Calculated properties

scalar-relativistic LDA predicts that the isolated neutral K–Mn diatomic system (lowest electronic state found, classical scattering, repulsive part of the potential, vs. center-of-mass energy) (remark: not checked against measurements) has a diffusion cross section at 100 eV of 3.10 Å², a diffusion cross section at 300 eV of 1.81 Å², a diffusion cross section at 1000 eV of 0.955 Å² and a diffusion cross section at 3000 eV of 0.452 Å².
scalar-relativistic Hartree-Fock gives the isolated neutral Nb–Cd diatomic system (lowest electronic state found, classical scattering, repulsive part of the potential, vs. center-of-mass energy) (remark: not checked against measurements) a diffusion cross section at 100 eV of 5.15 Å², a diffusion cross section at 300 eV of 3.20 Å², a diffusion cross section at 1000 eV of 1.83 Å² and a diffusion cross section at 3000 eV of 0.985 Å².
scalar-relativistic ωB97M-V predicts that an isolated pair of neutral Y and Bi atoms (lowest electronic state found, classical scattering by the repulsive part of the potential, by centre-of-mass energy) (remark: not checked against measurements) has a diffusion cross section at 100 eV of 5.98 Å², a diffusion cross section at 300 eV of 3.73 Å², a diffusion cross section at 1000 eV of 2.09 Å² and a diffusion cross section at 3000 eV of 1.14 Å².
scalar-relativistic PBE0 gives the isolated neutral Cu–Sb diatomic system (lowest electronic state found, classical scattering, repulsive part of the potential, vs. center-of-mass energy) (remark: not checked against measurements) a diffusion cross section at 100 eV of 4.36 Å², a diffusion cross section at 300 eV of 2.82 Å², a diffusion cross section at 1000 eV of 1.54 Å² and a diffusion cross section at 3000 eV of 0.816 Å².